Calculated properties

TiCl(ads) on Ti₅Si₃(0001) with Si/Ti termination | rev-vdW-DF2 (remark: this method missed its lab check) | formation energy (against Ti(s), HCl(g) and H2(g)) -2.43 eV
step BH₃* → BH₂* + H* on hfac-precovered Ru(0001) (1.3 hfac/nm²), 1.59 nm² cell, hfac: hexafluoroacetylacetonate | RPBE//rev-vdW-DF2 (remark: any barrier to entering the layer is left out) | energy of the transition state relative to the gas-phase reactant -2.06 eV
ordered Hf₀.₅Zr₀.₅O₂ (space group Pc, #7), Sr_Hf–V_O, polar orthorhombic phase, Hf and Zr in alternate (001) planes, charge 0, on the O site with 2 Hf at 2.04 to 2.13 Å and 1 Zr at 2.17 Å | r²SCAN (remark: such values missed their lab check) | initial-state O 1s binding-energy shift from the perfect crystal (one atom 2.4 Å from the defect's centre) -0.41 eV | initial-state O 1s binding-energy shift from the perfect crystal (one atom 2.5 Å from the defect's centre) 0.31 eV | initial-state O 1s binding-energy shift from the perfect crystal (one atom 2.6 Å from the defect's centre) -0.30 eV | initial-state O 1s binding-energy shift from the perfect crystal (one atom 2.7 Å from the defect's centre) -0.44 eV | initial-state O 1s binding-energy shift from the perfect crystal (one atom 2.9 Å from the defect's centre, the lower in value of 2 sorts there) -0.43 eV | initial-state O 1s binding-energy shift from the perfect crystal (one atom 2.9 Å from the defect's centre, the higher in value of 2 sorts there) 0.21 eV
gaseous NbF5(py), name: pentafluoro(pyridine)niobium | PBE0-D3(BJ)//ωB97X-D3(BJ) (remark: not checked against measurements) | vertical ionization energy 10.59 eV | adiabatic ionization energy 10.18 eV | vertical electron affinity 1.06 eV | adiabatic electron affinity 1.21 eV | anion vertical detachment energy 1.90 eV
h-BN, Be_B–Si_B, at the measured lattice, charge -1, spin 1/2, about C1 symmetry, nucleus: Si with 3 N at 1.66 to 1.70 Å, part of the defect and with the most spin | HSE (remark: this charge is never the stable one; the isotropic part lacks core polarization) | isotropic ²⁹Si hyperfine coupling a -686 MHz | axial ²⁹Si hyperfine coupling b (A∥ = a + 2b) -57.9 MHz
the reaction MoCp(CO)2(NO)* → Mo(CO)2(NO)* + (Cp)* on Mo(321) precovered with 10.8 H per nm², 1.67 nm² cell | rev-vdW-DF2 (remark: this method missed its lab check on clean surfaces' barriers; the barrier may be far too high, as the path may not begin at the reactant's lowest pose; only an estimate, as no saddle converged) | energy of the transition state relative to the gas-phase reactant -2.02 eV
a-SiO₂ surface at a coverage of 4.1 OH/nm², band of the O-H stretch of OH bonded to Si (2 modes per cell) at the reacting site before the step O-H* + SiMe3(NEt2) → O-SiMe2(NEt2)* + CH4, 1.5 nm² cell | GGA-PBEsol (remark: not checked against measurements; one small patch, and a learned potential made the glass) | infrared intensity (per cell, field normal to the surface) 67 km/mol
Si₂N₂O (space group Cmc2₁, #36), F_O–F_O, charge -1, spin 1/2, about Cs symmetry, nucleus: Si with 3 N at 1.77 to 1.80 Å and 2 F at 1.89 to 1.91 Å, with the most spin, mean of 2 alike | HSE (remark: this charge is never the stable one; the isotropic part lacks core polarization) | principal ²⁹Si hyperfine value (smallest in size) -264 MHz | principal ²⁹Si hyperfine value (middle in size) -265 MHz | principal ²⁹Si hyperfine value (largest in size) -338 MHz
hydroxylated anatase TiO₂(001) at a terminal OH coverage of 4.7 nm⁻², Zr atom (in Cl3Zr; bonded to 3 Cl, and to 2 O of the surface) of the adsorbed product of the step O-H* + ZrCl4 → O-ZrCl3* + HCl, coverage 0.78 per nm² | r2SCAN+rVV10 (remark: the real surface's full reconstruction is left out; the product may have lower forms) | shortest bond length Zr-Cl 2.36 Å | longest bond length Zr-Cl 2.44 Å | shortest bond length Zr-O (to the surface) 1.95 Å | longest bond length Zr-O (to the surface) 2.22 Å | height above the adsorbate-free surface's top heavy atom 1.4 Å
F-terminated Si(100)-(2×1) (one F per dimer atom), N atom (bonded to 2 C and Sn; one of 3 alike) of intact adsorbed Sn(NMe2)4, coverage 0.85 per nm² | PBEsol ΔSCF on r2SCAN+rVV10 geometries (remark: its lab check passed, but had no case like this; at best metastable, as a reacted form is lower) | core-level N 1s binding energy (from the vacuum level of the adsorbate-free surface, calibrated to one measured line) 404.55 eV
hydroxylated monoclinic ZrO2(-111), with 4.5 bridging OH per nm², C atom (bonded to H, N and 2 C; C-N 1.48 Å, C-C 1.53 to 1.54 Å) of intact adsorbed SiH3(NiPr2), coverage 0.75 per nm² | r2SCAN ΔSCF on r2SCAN+rVV10 geometries (remark: not checked against measurements; a bond of the surface opens) | core-level C 1s binding-energy shift (relative to C bonded to H, N and 2 C in gaseous SiH3(NiPr2)) -1.42 eV | initial-state part of the C 1s shift (relative to C bonded to H, N and 2 C in gaseous SiH3(NiPr2)) -0.41 eV | final-state (screening) part of the C 1s shift (relative to C bonded to H, N and 2 C in gaseous SiH3(NiPr2)) -1.01 eV
a-In–Ga–Zn–O with cation ratio In:Ga:Zn = 2:1:3, O atom (bonded to 2 In and 2 Zn; 3.97 Å from the defect) at interstitial H (charge -1; as H on metal; nearest metals Zn at 1.6 Å, Zn at 1.7 Å, Ga at 2.5 Å, Zn at 2.5 Å and Ga at 3.0 Å) | r²SCAN (remark: such values missed their lab check; a learned potential made the glass; usually not the lowest form at this charge) | quadrupole coupling C_Q of ¹⁷O 3.03 MHz | field-gradient asymmetry η 0.42
theta-Al₂O₃, Fe_Al–V_Al, in the lowest form on its migration path | r²SCAN (remark: a rival form or path lies close; not checked against measurements) | relaxation volume (charge -3, Fermi level at the valence band top) 6.0 Å³ | relaxation volume (charge -3, Fermi level at the conduction band bottom) -15.6 Å³
an O vacancy with added S near the interface of amorphous Al2O3 on amorphous InGa3Zn2O8, 0.7 Å into the amorphous Al2O3 from interface 1 | HSE (remark: one site in one model; a lower state of another sort isn't counted; a lower structure may be missing; the passivant doesn't stay bonded at the defect; includes a wider rearrangement of the stack; an unsure charge correction; not checked against measurements) | passivation reaction energy (negative if exothermic) exchanging atoms with orthorhombic S8 (Fermi level at mid-gap of amorphous InGa3Zn2O8) -1.18 eV | passivation reaction energy (negative if exothermic) from H2S, releasing H2 (Fermi level at mid-gap of amorphous InGa3Zn2O8) -0.76 eV
(001)-oriented monoclinic P21/c Hf₀.₅Zr₀.₅O₂ between two Ta-ended TaN(111) electrodes, short-circuited, 8 cation planes thick, ordered alloy, clamped to the polar phase's lattice, twofold axis a along the polar phase's long axis, rock-salt TaN strained to fit the film, abrupt single-domain model | TASK on r2SCAN+rVV10 geometries (remark: the same calculation in HSE06 missed its lab check) | electron barrier (mean of both interfaces) 0.71 eV | hole barrier (mean of both interfaces) 4.43 eV
β-Si₃N₄(0001) with respective NH₂ and NH surface densities of 6.0 and 6.0 nm⁻², reaction N-SiH2(NEt2)* + NH2 → N-SiH2(NEtCHMe)* + NH3 (hydrogen abstraction by a radical; following N-H* + SiH2(NEt2)2 → N-SiH2(NEt2)* + HNEt2; the grafted Si is bonded to one NH of the surface), 1.50 nm² cell | rev-vdW-DF2//r2SCAN+rVV10 (remark: not checked against measurements) | reaction energy (from the separated reactants to the separated products) -0.90 eV | reaction energy (from the separated reactants to the adsorbed products, before desorption) -1.06 eV | desorption energy of the gaseous product 0.16 eV
a-In–Ga–Zn–O with cation ratio In:Ga:Zn = 1:3:6, O atom (neighbours Zn at 1.92 Å (which has 4 O), Ga at 1.94 Å (5 O), Zn at 1.96 Å (4 O), Zn at 2.09 Å (4 O)), defect-free, quenched sample 7, 1 eV broadening, energy scale calibrated to ZnO's measured peak | LAK with a full core hole on r2SCAN geometries (remark: not checked against measurements; a learned potential made the glass) | peak cross-section of the O K-edge absorption (1st of 4 peaks) 0.91 Mb | peak cross-section of the O K-edge absorption (2nd of 4 peaks) 0.65 Mb | peak cross-section of the O K-edge absorption (3rd of 4 peaks) 0.84 Mb | peak cross-section of the O K-edge absorption (4th of 4 peaks) 0.53 Mb
alpha-quartz GeO2 (space group P3121), vacancy of O, net spin 1 μB at charge +1 and 0 μB at charge 0, in a metastable form at charge 0 | DD-r2SCAN (remark: one charge is never the lowest (negative U); such values missed their lab check) | relaxation energy (charge +1, from the geometry of charge 0) 1.43 eV | Huang Rhys factor (charge +1, from the geometry of charge 0) 53 | effective phonon energy (charge +1, along the +1/0 configuration coordinate) 23 meV | relaxation energy (charge 0, from the geometry of charge +1) 1.47 eV | Huang Rhys factor (charge 0, from the geometry of charge +1) 51 | effective phonon energy (charge 0, along the +1/0 configuration coordinate) 25 meV
the reaction HCHO* → CH2* + O* on Co/Si-terminated CoSi2(110) | optB88-vdW//rev-vdW-DF2 (remark: the same calculation in rev-vdW-DF2 missed its lab check) | activation barrier from the adsorbed reactant 0.70 eV | energy of the transition state relative to the gas-phase reactant -1.32 eV
Si vacancy with added 3 H near the interface of pseudomorphic Si0.75Ge0.25 on Si(001), 3.4 Å into the Si from interface 1 | HSE (remark: one site in one model) | net spin moment (charge state 0) 1 μB | largest Hirshfeld spin of one atom, on Si (charge state 0) 0.49 μB
Al vacancy near the interface of SiO₂ on the polar faces of Al₀.₂₅Ga₀.₇₅N, 5.8 Å into the Al0.25Ga0.75N from interface 1, the metal face, (0001), of Al0.25Ga0.75N against SiO2, at a site bonded to 4 N | HSE (remark: one site in one model; the defect moves or rebonds away from this site) | net spin moment (charge state +2) 1 μB | shortest distance across the vacancy, N-N (charge state +2) 1.42 Å | largest Hirshfeld spin of one atom, on N (charge state +2) 0.59 μB
a-In–Ga–Zn–O with cation ratio In:Ga:Zn = 3:1:2, O atom (bonded to 4 In; 3.90 Å from the defect) at an O vacancy with one H 3.6 Å away (charge -1; as H on metal; the missing O was bonded to 3 In and 1 Ga; the metals nearest to the vacant site are Zn at 1.5 Å, Ga at 1.6 Å, In at 2.5 Å, Zn at 2.8 Å and Zn at 3.5 Å) | LAK on r2SCAN geometries (remark: such values missed their lab check; a learned potential made the glass; it may ionize in a larger cell; metals trap two of the electrons, and in HSE06 such forms are almost never as stable as charge +1) | quadrupole coupling C_Q of ¹⁷O 4.52 MHz
GaP (space group F-43m), recoiling Ga atom, bonded to 4 P, 144-atom cell at 0 K, kicked along [0.34 0.92 -1], 49° from pointing at a bonded neighbour, on a line that passes 1.0 Å from the Ga atom 3.7 Å ahead, one trajectory after a recoil of 11.9 eV | r2SCAN molecular dynamics | distance of the struck atom from its site (at 59.97 fs) 2.57 Å | distance of the struck atom from its site (at 89.34 fs) 3.11 Å | distance of the struck atom from its site (at 131.08 fs) 3.53 Å | distance of the struck atom from its site (at 193.69 fs) 3.77 Å | distance of the struck atom from its site (at 292.82 fs) 3.81 Å | distance of the struck atom from its site (at 433.7 fs) 4.58 Å
a parallel bilayer of GaS with its upper layer shifted 5/12 of the cell's long diagonal from AbbA AbbA stacking, under a vertical pressure of 1 GPa, sites lettered from the bottom, anions in capitals, AbbA BccB is at 1/3 | r2SCAN+rVV10 (remark: not checked against measurements) | energy (enthalpy) relative to AbbA BccB stacking 11.56 meV per unit cell | interlayer spacing between the facing atomic planes 3.082 Å | electrostatic potential step (vacuum above minus below) -10.5 mV
bare W(110), C atom (bonded to 2 H, N and C; one of 3 alike) of intact adsorbed NEt3, coverage 0.88 per nm² | RPBE ΔSCF on r2SCAN+rVV10 geometries (remark: not checked against measurements) | core-level C 1s binding-energy shift (relative to C bonded to 2 H, N and C in gaseous NEt3, after adding the adsorbate-free surface's work function) -0.62 eV
monoclinic HfO₂ (space group P2₁/c, #14), Lu_Hf–S_O, charge +3, at a 3-fold site of O, C1 symmetry, local vibrational mode: the 2nd highest of 2, mainly a stretch of O-S | RPBE at r2SCAN's lattice (remark: its lab check passed, but had no case like this; may lie within the host's longitudinal optical band) | harmonic wavenumber 826 cm-1
4H-SiC(000-1):H (one H per top C atom) following adsorption of 8.1 H per square nanometre, 0.98 nm² cell | r2SCAN+rVV10 (remark: a rebuilt layer, which a real surface needn't reach; on the hexagonally stacked one of this polytype's two terraces) | mean Bader charge before the modification (lifted surface Si bonded to 3 H of the added atoms) 2.91 e | mean Bader charge after the modification (lifted surface Si bonded to 3 H of the added atoms) 2.80 e | mean length of the intact back bonds to C before the modification (lifted surface Si bonded to 3 H of the added atoms) 1.873 Å | mean length of the intact back bonds to C after the modification (lifted surface Si bonded to 3 H of the added atoms) 1.862 Å
adsorbate-free Ta(110) surface, ordered monolayer of the carboxylic acid C13H10O2 (R-COOH → RCOO* + ½ H2, R = biphenyl-4-yl) | optB88-vdW on rev-vdW-DF2 geometries (remark: this kind of calculation missed its lab check; at one density or more, a carboxylate has bent over, and binds through its carbon too) | packing density with the lowest energy per molecule (out of 3.72, 4.35 and 5.21) 3.72 molecules/nm²
wurtzite AlN, Be_Al–Hᵢ, net spin 1 μB at charge -1 and 0 μB at charge -2 | DD-r2SCAN (remark: one charge is never the lowest (negative U); the pair isn't bound at some charges; such values missed their lab check) | relaxation energy (charge -1, from the geometry of charge -2) 1.33 eV | Huang Rhys factor (charge -1, from the geometry of charge -2) 19 | effective phonon energy (charge -1, along the -1/-2 configuration coordinate) 66 meV | relaxation energy (charge -2, from the geometry of charge -1) 1.73 eV | Huang Rhys factor (charge -2, from the geometry of charge -1) 21 | effective phonon energy (charge -2, along the -1/-2 configuration coordinate) 78 meV
paraguanajuatite (Bi₂Se₃), Mn_Bi | HSE (remark: this charge state isn't settled) | distance from the Mn atom to its nearest neighbour, Se (charge -1) 2.71 Å | displacement of the Mn atom from the lattice site (charge -1) 0.13 Å
amorphous In-Ga-O with In:Ga = 1:2, O atom (bonded to 2 In and 1 Ga at 1.80 to 2.20 Å), defect-free, quenched sample 4 | HSE06 on r2SCAN geometries (remark: such values missed their lab check; a learned potential made the glass) | quadrupole coupling C_Q of ¹⁷O 3.43 MHz
amorphous InGaZnO4 with 6.9 OH per nm², band of the twist of CH2 bonded to C and O (3 modes per cell) at the reacting site after the step O-H* + Si(OEt)4 → O-Si(OEt)3* + EtOH, 1.2 nm² cell | GGA-PBEsol (remark: not checked against measurements; one small patch, and a learned potential made the glass; the product may have lower forms; rough, from few k-points) | infrared intensity (per cell, summed over both in-plane directions) 22 km/mol